Computed values

Task: estimate the a mean-field microkinetic model on rev-vdW-DF2 (worse than guessing on published processes) result for an AB-type thermal ALD process for Ir on Ir(211) (A = Ir(cod)Cp, B = N2H4) (doses: 10 Pa for 2 s then 100 Pa for 10 s, with 5 s purges, cod: 1,5-cyclooctadiene) (remark: this model missed its lab check; every site acts as a step edge in the model; the model has no sink for the precursor's carbon, so any that stays limits growth; no growth of Ir, with solid C favoured; that may be false, as this functional puts deposition too far uphill).
Answer: net number of Ir atoms deposited per unit area per cycle at 100 °C 0.00 atoms/nm², net number of Ir atoms deposited per unit area per cycle at 200 °C 0.00 atoms/nm² and net number of Ir atoms deposited per unit area per cycle at 300 °C 0.00 atoms/nm²

Task: estimate the a mean-field microkinetic model on r2SCAN+rVV10//rev-vdW-DF2 (worse than guessing on published processes) result for thermal ALD of IrSi on Si-terminated IrSi(011) (axes b < a < c) from Ir(Me-amd)(CO)2, then SiHCl3, then H2 (doses: 10 Pa for 2 s then 100 Pa for 10 s then 100 Pa for 10 s, with 5 s purges, Me-amd: N,N'-dimethylacetamidinate) (remark: this model missed its lab check; growth from the precursor alone may be false; the precursor already loosens a ligand as it lands; the model has no sink for the precursor's carbon, so any that stays limits growth; no growth of IrSi, with solid C favoured; that may be false, as this functional puts deposition too far uphill).
Answer: net number of Ir atoms deposited per unit area per cycle at 100 °C 0.00 atoms/nm² and net number of Si atoms deposited per unit area per cycle at 100 °C 0.00 atoms/nm²